Calculated properties

DLPNO-CCSD(T)/CBS//B3LYP-D4 plus ωB97M-V/SMD solvation with no outer waters and a literature proton hydration energy run on loss of H⁺ from [Sn(C5H7O2)(H2O)2]⁺ to give [Sn(C5H7O2)(OH)(H2O)] in water, ligand, in any protonation state: acetylacetonate (remark: the same calculation in ωB97M-V/SMD missed its lab check; the method's mean absolute error on like measurements is 4.4 log units) finished: pK_a at 25 °C = 4.8